Calculated properties

Task: estimate the r²SCAN result for LaCo3Ge2 (P63/mmc, #194).
Answer: electrons per atom (filled shells, Ge 4s) 1.4, band centre from the Fermi level (filled shells, Ge 4s) -9.23 eV, electrons per atom (filled shells, Ge 4p) 3.1 and band centre from the Fermi level (filled shells, Ge 4p) -3.47 eV

Q: What does r²SCAN give for Sr4AgGa3 (Pmm2, #25)?
A: The electrons per atom (filled shells, Ag 4d) is 9.8, the band centre from the Fermi level (filled shells, Ag 4d) is -5.18 eV, the electrons per atom (filled shells, Ga 4s) is 1.5, the band centre from the Fermi level (filled shells, Ga 4s) is -5.92 eV, the electrons per atom (filled shells, Ga 4p) is 3.0 and the band centre from the Fermi level (filled shells, Ga 4p) is -1.43 eV.

Q: What does r2SCAN+rVV10 give for TlCuPaTe4 (P21/m, #11)?
A: The electrons per atom (filled shells, Pa 5f) is 1.8, the band centre from the Fermi level (filled shells, Pa 5f) is -1.50 eV, the electrons per atom (filled shells, Te 5s) is 1.7, the band centre from the Fermi level (filled shells, Te 5s) is -11.35 eV, the electrons per atom (filled shells, Te 5p) is 4.2 and the band centre from the Fermi level (filled shells, Te 5p) is -2.91 eV.

Q: What does r2SCAN+rVV10 give for RbCuPtSe3 (P21/m)?
A: The electrons per atom (filled shells, Se 4p) is 4.6 and the band centre from the Fermi level (filled shells, Se 4p) is -4.00 eV.

Q: What does r²SCAN give for La4As2O3S6 (Iba2)?
A: The electrons per atom (filled shells, As 4p) is 2.4, the band centre from the valence band top (filled shells, As 4p) is -3.44 eV, the electrons per atom (filled shells, O 2p) is 4.7, the band centre from the valence band top (filled shells, O 2p) is -2.80 eV, the electrons per atom (filled shells, S 3p) is 4.5 and the band centre from the valence band top (filled shells, S 3p) is -2.13 eV.

Q: What does r2SCAN+rVV10 give for K2AgCuCl4 (Imma)?
A: The electrons per atom (filled shells, Cl 3p) is 5.7 and the band centre from the valence band top (filled shells, Cl 3p) is -3.48 eV.

Task: estimate the r²SCAN result for Y2MgNi3Ge4 (P-4m2, #115).
Answer: electrons per atom (filled shells, Y 4d) 2.2, band centre from the Fermi level (filled shells, Y 4d) -2.71 eV, electrons per atom (filled shells, Ni 3d) 8.9, band centre from the Fermi level (filled shells, Ni 3d) -2.13 eV, electrons per atom (filled shells, Ge 4s) 1.4 and band centre from the Fermi level (filled shells, Ge 4s) -9.09 eV

Q: What does r²SCAN give for LaPtCu2Ga2 (Cmmm, #65)?
A: The electrons per atom (filled shells, Cu 3d) is 9.7, the band centre from the Fermi level (filled shells, Cu 3d) is -3.33 eV, the electrons per atom (filled shells, Ga 4s) is 1.2, the band centre from the Fermi level (filled shells, Ga 4s) is -7.08 eV, the electrons per atom (filled shells, Ga 4p) is 2.3 and the band centre from the Fermi level (filled shells, Ga 4p) is -3.49 eV.

Task: estimate the r2SCAN+rVV10 result for NaTlSn2I6 (R3, #146).
Answer: electrons per atom (filled shells, Tl 6s) 2.0, band centre from the valence band top (filled shells, Tl 6s) -4.84 eV, electrons per atom (filled shells, Tl 6p) 0.9, electrons per atom (filled shells, Sn 5s) 1.9, band centre from the valence band top (filled shells, Sn 5s) -6.10 eV and electrons per atom (filled shells, Sn 5p) 1.7

Q: What does r2SCAN+U give for Sr2FeAs2O6 (C2/m)?
A: The electrons per atom (filled shells, O 2p) is 5.1 and the band centre from the valence band top (filled shells, O 2p) is -3.59 eV.

Q: What does r²SCAN give for Y3S4 (Cmmm, #65)?
A: The electrons per atom (filled shells, Y 4d) is 1.9, the electrons per atom (filled shells, S 3p) is 4.7 and the band centre from the Fermi level (filled shells, S 3p) is -4.37 eV.

Task: estimate the r²SCAN result for Mg2As2O7·2H2O (P21/c).
Answer: electrons per atom (filled shells, O 2p) 5.1 and band centre from the valence band top (filled shells, O 2p) -2.30 eV

Task: estimate the r²SCAN result for La5Ru2Ir (I4/mcm, #140).
Answer: electrons per atom (filled shells, Ir 5d) 8.1 and band centre from the Fermi level (filled shells, Ir 5d) -2.08 eV

Task: estimate the r²SCAN result for Hf4NbIr3 (I4/mmm, #139).
Answer: electrons per atom (filled shells, Hf 5d) 2.9, band centre from the Fermi level (filled shells, Hf 5d) -2.81 eV, electrons per atom (filled shells, Nb 4d) 4.7, band centre from the Fermi level (filled shells, Nb 4d) -1.34 eV, electrons per atom (filled shells, Ir 5d) 7.9 and band centre from the Fermi level (filled shells, Ir 5d) -3.39 eV

Q: What does r²SCAN give for HfNbC2 (P4/mmm)?
A: The electrons per atom (filled shells, Hf 5d) is 2.8, the electrons per atom (filled shells, Nb 4d) is 3.8, the electrons per atom (filled shells, C 2p) is 3.3 and the band centre from the Fermi level (filled shells, C 2p) is -3.93 eV.

Task: estimate the r²SCAN result for Sc5Ge3 (P63/mcm, #193).
Answer: electrons per atom (filled shells, Sc 3d) 1.8, band centre from the Fermi level (filled shells, Sc 3d) -1.70 eV, electrons per atom (filled shells, Ge 4s) 1.4, band centre from the Fermi level (filled shells, Ge 4s) -8.69 eV, electrons per atom (filled shells, Ge 4p) 3.4 and band centre from the Fermi level (filled shells, Ge 4p) -2.50 eV